Calculated properties

* Ca2Cu2Si in C2/c: DFT-PBEsol density of electronic states g(E) within roughly 0.2 eV on either side of the Fermi level 0.360 states/eV per atom, Hill shear modulus 32.11 GPa, isotropic Young's modulus in the Voigt–Reuss–Hill (VRH) scheme 82.29 GPa, polycrystalline Poisson's ratio ν (Hill average) 0.282, speed of sound (longitudinal, polycrystalline) 5.071 km s⁻¹, isotropic aggregate V_S 2.796 km s⁻¹
* BaSrPdGa (11-20) surface in R3m, 8.9 Å film: rev-vdW-DF2 density of electronic states g(E) within roughly 0.2 eV on either side of the Fermi level 0.888 states/eV per atom
* RhPtGe2 in Pmn21, (100) surface, 9.1 Å film: DFT-HSE06 density of electronic states g(E) within roughly 0.2 eV on either side of the Fermi level 0.338 states/eV per atom
* Sc5SeS5 in C2/m, (100) surface, 5.5 Å film: DFT (LDA) density of electronic states g(E) within roughly 0.2 eV on either side of the Fermi level 0.424 states/eV per atom
* RhPt3In in Cmcm, (001) surface, 7.9 Å film: DFT-HSE06 density of electronic states g(E) within roughly 0.2 eV on either side of the Fermi level 0.547 states/eV per atom
* Nb2VAu (110) surface in P4/mmm, 9.1 Å film: HISS density of electronic states g(E) within roughly 0.2 eV on either side of the Fermi level 0.711 states/eV per atom
* LaO3 in Cmcm, (001) surface, 6.2 Å film: DFT-PBEsol density of electronic states g(E) within roughly 0.2 eV on either side of the Fermi level 0.522 states/eV per atom
* Ta2MoPd (110) surface in P4/mmm, 6.9 Å film: r2SCAN+SOC (remark: doubtful) density of electronic states g(E) within roughly 0.2 eV on either side of the Fermi level 0.669 states/eV per atom
* PdAuAg4 (100) surface in C2/m, 8.5 Å film: DFT-r2SCAN density of electronic states g(E) within roughly 0.2 eV on either side of the Fermi level 0.293 states/eV per atom
* Zr5In (010) surface in Cmmm, 20.4 Å film: r2SCAN+D3(BJ) density of electronic states g(E) within roughly 0.2 eV on either side of the Fermi level 1.300 states/eV per atom
* Ir4Co, thin film exposing the (0001) face, about 11 Å thick ({111} on the underlying cubic axes), with Ru for the outermost Ir: DFT-r2SCAN density of electronic states g(E) within roughly 0.2 eV on either side of the Fermi level 1.202 states/eV per atom, spin polarization near the Fermi level -12.98 %, highest spin magnetic moment among all atomic sites 1.935 μ_B
* Ag2Cu5 in I4/mmm: HSE12s density of electronic states g(E) within roughly 0.2 eV on either side of the Fermi level 0.233 states/eV per atom
* BaMg2AgGa (100) surface in I4mm, 7.0 Å film: vdW-DF2 (remark: doubtful) density of electronic states g(E) within roughly 0.2 eV on either side of the Fermi level 0.868 states/eV per atom
* L12 TiAl3 (111) surface in Pm-3m, 4.6 Å film: DFT-r2SCAN (remark: doubtful: the average over energy may be far from the value at the Fermi level itself, and can even change the other way) density of electronic states g(E) within roughly 0.2 eV on either side of the Fermi level 0.625 states/eV per atom
* Sc8Te (10-10) surface in P-62m, 21.7 Å film: HSE03 density of electronic states g(E) within roughly 0.2 eV on either side of the Fermi level 0.873 states/eV per atom
* Heusler MnRh2Al: DFT (LDA) density of electronic states g(E) within roughly 0.2 eV on either side of the Fermi level 0.613 states/eV per atom, mean carrier speed at the Fermi energy 2.006 10⁵ m/s, spin polarization near the Fermi level 86.68 %, highest spin magnetic moment among all atomic sites 3.420 μ_B
* RuCuAl3 (110) surface in I4mm, 6.6 Å film: DFT (LDA) (remark: doubtful) density of electronic states g(E) within roughly 0.2 eV on either side of the Fermi level 0.384 states/eV per atom
* AgCu5 (110) surface in P4/mmm, 3.7 Å film: DFT-r2SCAN density of electronic states g(E) within roughly 0.2 eV on either side of the Fermi level 0.291 states/eV per atom
* Fe4CoAl2 (0001) surface in R-3m, 5.8 Å film: vdW-DF2 density of electronic states g(E) within roughly 0.2 eV on either side of the Fermi level 1.052 states/eV per atom, spin polarization near the Fermi level -36.12 %, highest spin magnetic moment among all atomic sites 2.598 μ_B
* SrPdAuAs2 (100) surface in P4/nmm, 8.9 Å film: DFT (LDA) density of electronic states g(E) within roughly 0.2 eV on either side of the Fermi level 0.416 states/eV per atom
* Ca3PdNi in P2_1/m: DFT-r2SCAN density of electronic states g(E) within roughly 0.2 eV on either side of the Fermi level 0.493 states/eV per atom
* Hf2AlN (11-20) surface in R-3m, 9.5 Å film: DFT-PBEsol density of electronic states g(E) within roughly 0.2 eV on either side of the Fermi level 0.414 states/eV per atom
* CoCu2Al4 (010) surface in Cm, 5.5 Å film: DFT (LDA) density of electronic states g(E) within roughly 0.2 eV on either side of the Fermi level 0.606 states/eV per atom, spin polarization near the Fermi level -12.74 %, highest spin magnetic moment among all atomic sites 0.604 μ_B
* Nb6Mo5Mn (001) surface in Immm, 13.4 Å film: DFT-HSE06 density of electronic states g(E) within roughly 0.2 eV on either side of the Fermi level 0.690 states/eV per atom
* ZrTaC2 in P4/nmm: DFT (LDA) density of electronic states g(E) within roughly 0.2 eV on either side of the Fermi level 0.246 states/eV per atom
* IrSn2 (311) surface in Fm-3m, 3.8 Å film: DFT-PBEsol density of electronic states g(E) within roughly 0.2 eV on either side of the Fermi level 0.610 states/eV per atom
* La3Pt2CuIn3 in P-62m, (10-10) surface, 13.3 Å film: HISS density of electronic states g(E) within roughly 0.2 eV on either side of the Fermi level 0.539 states/eV per atom
* Mg2LaSnGe (100) surface in I4mm, 13.2 Å film: MS-PBEl density of electronic states g(E) within roughly 0.2 eV on either side of the Fermi level 0.623 states/eV per atom
* Au2Ag3, thin film exposing the (100) face, about 10 Å thick: DFT-PBEsol (remark: doubtful) density of electronic states g(E) within roughly 0.2 eV on either side of the Fermi level 0.272 states/eV per atom
* Sc3Cu2 in P4/mmm: DFT-PBEsol density of electronic states g(E) within roughly 0.2 eV on either side of the Fermi level 0.980 states/eV per atom
* Nb2CuZn3 (10-10) surface in P6_3/mmc, 4.3 Å film: DFT-PBEsol density of electronic states g(E) within roughly 0.2 eV on either side of the Fermi level 0.667 states/eV per atom
* IrRhZn4Si2 in P-6m2, (11-20) surface, 6.0 Å film: DFT-HSE06 (remark: doubtful) density of electronic states g(E) within roughly 0.2 eV on either side of the Fermi level 0.344 states/eV per atom